Calculated properties

Formula	Symmetry	System	Theory	Remark	Result
monoclinic HgSc₂Se₂Te₂	C2	-1.5% (001) biaxial strain	r²SCAN	-	strain energy 1.892 meV per atom; average of the two in-plane principal stresses (tension taken as positive) -0.592 GPa
cubic molybdenum tin oxide MoSnO₄	P2₁3	-1.5% (001) biaxial strain	PET-OMat-S (machine-learned potential)	-	strain energy 0.657 meV per atom; average of the two in-plane principal stresses (tension taken as positive) -0.466 GPa
RuAl2	I4/mmm	-2.25% uniaxial strain along [110]	r²SCAN	-	strain energy 6.967 meV per atom; uniaxial normal stress (compression negative) -7.401 GPa
trigonal diarsenic triselenide	P-3m1	+1.6% (0001) biaxial strain	rev-vdW-DF2	-	strain energy 4.269 meV per atom; average of the two in-plane principal stresses (tension taken as positive) 1.730 GPa
NbAs	I41md	+5.4% shear strain between [100] and [001]	PBEsol	-	strain energy 13.66 meV per atom; τ 5.092 GPa
GeSe	R-3m	+1.2% shear strain between [1-100] and [11-20]	LDA	-	strain energy 0.474 meV per atom; τ 0.517 GPa
Sn9Si	R3m	+3% biaxial strain in the (0001) plane	PET-MAD-S 1.6 (machine-learned potential)	-	strain energy 15.85 meV per atom; average of the two in-plane principal stresses (tension taken as positive) 2.403 GPa
rhombohedral ordered In₀.₆Al₀.₄P₀.₆Sb₀.₄	R3m	strained +1.5% in shear between [11-20] and [0001]	r²SCAN	-	strain energy 0.517 meV per atom; τ 0.409 GPa
tetragonal indium cadmium fluoride In₂CdF₄	I4/mmm	+2.4% (001) biaxial strain	r2SCAN+rVV10	-	strain energy 6.436 meV per atom; average of the two in-plane principal stresses (tension taken as positive) 2.594 GPa
trigonal S₂Se₄Zr₃	P-3m1	+2% biaxial strain in (0001), no Poisson relaxation	rVV10	-	strain energy 8.201 meV per atom; average of the two in-plane principal stresses (tension taken as positive) 2.574 GPa
Sn6STe5	P-3m1	-4.5% biaxial strain in the (10-10) plane	PBEsol	doubtful	strain energy 27.39 meV per atom
cubic titanium disulphide	-	strained +4.5% in shear between [110] and [001]	PET-OMat-S (machine-learned potential)	-	strain energy 4.100 meV per atom; τ 1.483 GPa